DFT results

Within r2SCAN+rVV10, a 6-atom Mn cluster on β-Si3N4(10-10) with 4.5 NH2 and 4.5 NH per nm² (lowest form found, unreacted with the surface) (remark: this method missed its lab check; its magnetic state differs between methods) is found to have an energy released per atom when isolated adatoms aggregate into the cluster (positive if exothermic) of 1.17 eV, an energy required to detach a single atom from the cluster onto the bare surface as an isolated adatom of 1.89 eV, an E_b = (E_slab + n E_atom − E_cluster/slab)/n of 1.83 eV and a splitting energy into 3-atom + 3-atom adsorbed clusters of 3.01 eV.